Computed values

Ge2BiSbTeSe4 (Cm) was studied in DFT-PBE (remark: doubtful: the cell and its end members may not have kept one structure), where its mixing enthalpy with respect to Cm Ge2BiSbTe5 and Cm Ge2BiSbSe5 equals 7.504 meV atom⁻¹. Within PET-MAD-S 1.6 (machine-learned potential), Ge2BiSbTe4Se (Cm) (remark: doubtful: the cell and its end members may not have kept one structure) is found to have a mixing enthalpy with respect to Cm Ge2BiSbTe5 and Cm Ge2BiSbSe5 of 0.981 meV atom⁻¹. Within DFT-PBEsol, Ge2BiSbTe2Se3 (Cm) (remark: doubtful: it includes the strain energy of another functional's geometry) is found to have a mixing enthalpy with respect to Cm Ge2BiSbTe5 and Cm Ge2BiSbSe5 of 4.523 meV atom⁻¹.